[PBEsol (partly with r2SCAN force constants) + T-matrix and Boltzmann transport] 4H-carborundum, Ni substitutional on Si, 4H polytype, hexagonal silicon site, q = -2, 2 unpaired spins, without phonon-carrier scattering, defect density 1e20 cm⁻³, orientation-averaged (remark: the same calculation in r2SCAN missed its lab check on dopants that give free carriers; the defect's scattering is probably a little low; leaves out scattering by the defect's spin or reorientation; from a small supercell, whose images affect the defect strongly; the force constants are rough; sensitive to a small gap between the defect's levels): relative decrease in lattice thermal conductivity κ_L at 300 K = 83 %, additional thermal resistivity at 300 K = 11 m K/kW
[r2SCAN + T-matrix and Boltzmann transport] wurtzite gallium(III) nitride (P63mc, no. 186), Mn substitutional on Ga, orientation-averaged, defect charge +2, spin moment 2 μ_B, concentration 1·10²⁰ cm⁻³, neglecting scattering by free electrons and holes (remark: this method missed its lab check on dopants that give free carriers; the defect's scattering is probably a little low; leaves out scattering by the defect's spin or reorientation; the change in the bonds probably reaches beyond the atoms calculated): relative decrease in lattice thermal conductivity κ_L at 300 K = 35 %, additional thermal resistivity at 300 K = 2.2 m K/kW
[r2SCAN + T-matrix and Boltzmann transport] wurtzite ZnO (P63mc), B on O's site, charge +3, B relaxed off the site, like an interstitial beside a vacancy, no free-carrier scattering, 1e20 defects/cm³, averaged over directions (remark: this method missed its lab check on dopants that give free carriers; the defect's scattering is probably a little low): relative decrease in lattice thermal conductivity κ_L at 300 K = 62 %, additional thermal resistivity at 300 K = 34 m K/kW
[HSE06 (partly with r2SCAN force constants) + T-matrix and Boltzmann transport] diamond (carbon), Na in an interstitial position, -1 charge state, 1 × 10²⁰ defects per cm³, excluding phonon scattering by free carriers (remark: the same calculation in r2SCAN missed its lab check on dopants that give free carriers; from a small supercell, whose images affect the defect strongly): relative decrease in lattice thermal conductivity κ_L at 300 K = 78 %, additional thermal resistivity at 300 K = 1.3 m K/kW
[r2SCAN + T-matrix and Boltzmann transport] bixbyite indium sesquioxide, B substitutional on O, defect charge +5, off-center B resembling an interstitial next to a vacancy, scattering by free carriers excluded, 1e20 defects per cm³ (remark: this method missed its lab check on dopants that give free carriers; the defect's scattering is probably a little low): relative decrease in lattice thermal conductivity κ_L at 300 K = 36 %, additional thermal resistivity at 300 K = 42 m K/kW
[r2SCAN + T-matrix and Boltzmann transport] wurtzite aluminium nitride (P63mc, no. 186), Ir substitutional on Al, orientation-averaged, defect charge -1, spin moment 3 μ_B, concentration 1·10²⁰ cm⁻³, neglecting scattering by free electrons and holes (remark: this method missed its lab check on dopants that give free carriers; the defect's scattering is probably a little low; leaves out scattering by the defect's spin or reorientation): relative decrease in lattice thermal conductivity κ_L at 300 K = 67 %, additional thermal resistivity at 300 K = 6.0 m K/kW